Calculated properties

formula; space group; system; method; remark; result
SiO2 on the basal planes of 4H-SiC; -; "Si atom (bonded to 4 C at 1.73 to 1.95 Å; 2.8 Å from the defect's centre; 3.7 Å into the 4H-SiC from the interface at the Si face (0001) of 4H-SiC) at a Si vacancy (charge +2; 5.8 Å into the 4H-SiC from the interface at the Si face (0001) of 4H-SiC) in a stack"; hybrid DFT (HSE06); "one small model of the interface; atoms move off their sites"; intrinsic-atomic-orbital (IAO) charge of Si (ground state) 1.09 e
4H-SiC; #186; P on the Si site next to Cl on the C site, 4H polytype, charge 0, on the C site with 4 Si at 1.88 to 1.90 Å and the Si site with 4 C at 1.89 to 1.90 Å, atom: Si with 3 C at 1.85 Å and 3 Si at 2.48 to 2.50 Å, 2.6 Å from the defect; HSE06 ΔSCF on r2SCAN geometries; "such values missed their lab check; the frozen core may make Si's shifts 10 to 20% too large"; "core-level Si 2p binding-energy shift (relative to the same site in the perfect crystal) -1.20 eV; core-level Si 2p binding-energy shift (relative to the mean over Si's sites in the perfect crystal) -1.22 eV"
non-crystalline HfO2 carrying 6.7 fluorine atoms per nm² of surface; -; "surface Hf atom (bonded to 4 O and 2 F, and to O of the adsorbate; 3.3 Å below the adsorbate-free surface's top heavy atom) beside intact adsorbed hexafluoroacetylacetone (enol), coverage 0.84 per nm²"; r2SCAN ΔSCF on r2SCAN+rVV10 geometries; "its lab check passed, but had no case like this; one small patch, and a learned potential made the glass; the surface is metastable, as it has a lower form; its calibration, in a metal, may not carry over; a bond of the surface opens; less sure for a transition metal in a compound"; core-level Hf 4f7/2 binding energy (from the vacuum level of the adsorbate-free surface, calibrated to one measured line) 22.80 eV
Co; Fm-3m; free-standing 3 nm thick (111) film, 15 atomic layers; DFT (PBEsol); this method missed its lab check on elements' work functions; work function 5.18 eV
tetragonal SrTiO3; I4/mcm; Cu on Ti's site, net spin 2 μB at charge -1 and 1 μB at charge -2; hybrid DFT (HSE06); "depends on the cell's size; may include a distortion of the host itself; such values missed their lab check"; emission width at 0 K (electron capture at charge -1) 0.52 eV
HCl-induced cleavage of the Sn-O bond in the Sn(OH)3-OGa(OH)2(H2O) cluster model of an In, Ga, Zn or Sn oxide (e.g. IGZO or ITO), in aqueous solution; -; 3 further explicit waters, etchant at 1 mol/L, its parts already together, a path on which the metal first binds the new group; ωB97M-V/SMD//B3LYP-D4; "this method missed its lab check; includes the metal's uptake of water; the metal may hold too few waters; forms with a further bridge, which can be much lower, were left out"; "Gibbs energy of the first transition state relative to the separated reactants (Sn-Cl forms, 25 °C) -59.6 kJ/mol; Gibbs energy of the intermediate relative to the separated reactants (with the bond whole and a new group other than water on the metal, 25 °C) -118.4 kJ/mol; Gibbs energy of the second transition state relative to the separated reactants (Sn-O breaks, 25 °C) -65.3 kJ/mol; Gibbs energy of the product complex relative to the separated reactants (25 °C) -94.2 kJ/mol"
hexagonal TaN; #189; Cu diffusion by exchange with a vacancy, on Ta's site, paired with a vacancy of Ta; optB86b-vdW on r2SCAN geometries; "not checked against measurements; activation energies built on it missed their lab check"; "migration barrier (along [001]) 3.59 eV; upper bound on the migration barrier (within the (001) plane) 4.03 eV; upper bound on the migration barrier (in all three dimensions) 4.35 eV; top of the highest hop in which the guest moves (above the lowest guest-vacancy pair) 0.54 eV"
amorphous SiO2 with 4.1 Si-CH3 per nm²; -; "C atom (in C12H28HfO4; bonded to H, O and 2 C; one of 4 alike) of reacted Hf(OiPr)4 (split into C9H21HfO3 (on O) and C3H7O (on Si)), coverage 0.34 per nm²"; PBEsol ΔSCF on r2SCAN+rVV10 geometries; "not checked against measurements; one small patch, and a learned potential made the glass; other products may be lower"; core-level C 1s binding-energy shift (relative to C bonded to H, O and 2 C in gaseous Hf(OiPr)4) -0.42 eV
amorphous gallium zinc oxide with an atomic Ga:Zn ratio of 1:5; -; "O atom (neighbours Zn at 1.96 Å (which has 4 O), Zn at 1.97 Å (3 O), Zn at 2.05 Å (4 O), Zn at 2.09 Å (4 O); 2.95 Å from the defect) at an O vacancy (charge 0; the missing O was bonded to 2 Ga and 1 Zn; nearest metals Ga at 1.6 Å, Ga at 1.8 Å, Zn at 2.5 Å, Zn at 3.0 Å and Zn at 3.4 Å)"; r2SCAN ΔSCF; "not checked against measurements; a learned potential made the glass"; core-level O 1s binding-energy shift (relative to its element's mean in the defect-free film) 0.16 eV
adsorbate-free Ir(111) surface; -; ordered monolayer of C6H6O (R-OH → RO* + ½ H2, R = phenyl), 3.93 molecules per nm², 2 per cell; rev-vdW-DF2; not checked against measurements; work function of the uncoated surface 5.80 eV
layer of N atoms adsorbed on the (110) surface of RuAl terminated by Al and Ru; -; 5.3 N atoms/nm²; r2SCAN+rVV10 on rescaled rev-vdW-DF2 geometries; "the same calculation in rev-vdW-DF2 missed its lab check on pure metals; the slab may have a lower magnetic state"; mean adsorption energy per N atom (N taken from gaseous NH3 minus 3/2 H2, negative if exothermic) 0.21 eV
cubic AuAl2; #225; Mo diffusion by exchange with a vacancy, on Al's site, paired with a vacancy of Al; RPBE on r2SCAN geometries; "not checked against measurements; a moment differs between the k-meshes; activation energies built on it missed their lab check"; migration barrier (in all three dimensions) 2.32 eV
am-Ga2O3; -; "O atom (bonded to 3 Ga; 3.99 Å from the defect) at an O vacancy holding one H (charge -1; as H on metal; the missing O was bonded to 3 Ga; nearest metals Ga at 1.6 Å, Ga at 1.9 Å, Ga at 2.1 Å, Ga at 3.2 Å and Ga at 3.4 Å)"; DFT (r2SCAN); "not checked against measurements; a learned potential made the glass; metals trap two of the electrons; without the cell's charged background, about 0.2 eV higher per unit of positive charge; with the core hole its sign may differ"; "initial-state O 1s binding-energy shift (relative to its element's mean in the defect-free film) 0.06 eV; initial-state O 1s binding-energy shift (relative to the same atom without the defect) -0.02 eV"
amorphous InGaZnO4 (cooled at 270 K/ps); -; "O vacancy holding one H (charge 0; as H on metal; the missing O was bonded to 1 In and 3 Zn; nearest metals Zn at 1.9 Å, Zn at 2.1 Å, Zn at 2.3 Å, In at 2.5 Å and Ga at 3.7 Å)"; hybrid DFT (HSE06); "not checked against measurements; a learned potential made the glass; the structure isn't a minimum in HSE06"; energy relative to the mean of the two neighbouring charge states (positive if this form is never stable) 0.74 eV
amorphous In-Ga-Zn oxide (In:Ga:Zn = 1:1:2); -; "Zn atom (bonded to 4 O; 3.79 Å from the defect) at an O vacancy (charge +2; the missing O was bonded to 2 In and 2 Zn; nearest metals Zn at 2.3 Å, In at 2.3 Å, In at 2.4 Å, Zn at 2.9 Å and Zn at 3.2 Å)"; HSE06 on r2SCAN geometries; "such values missed their lab check; a learned potential made the glass; includes a lasting rearrangement of the glass"; quadrupole coupling C_Q of ⁶⁷Zn -28.2 MHz
gaseous BiI3; -; name: bismuth triiodide; binary-encounter-Bethe (BEB) theory on G0W0 levels//ωB97X-D3(BJ); not checked against measurements; "electron-impact ionization rate coefficient (Maxwellian electrons, kT = 2 eV) 1.4e-15 m³/s; electron-impact ionization rate coefficient (Maxwellian electrons, kT = 3 eV) 9.9e-15 m³/s; electron-impact ionization rate coefficient (Maxwellian electrons, kT = 5 eV) 5.2e-14 m³/s; electron-impact ionization rate coefficient (Maxwellian electrons, kT = 10 eV) 2.1e-13 m³/s"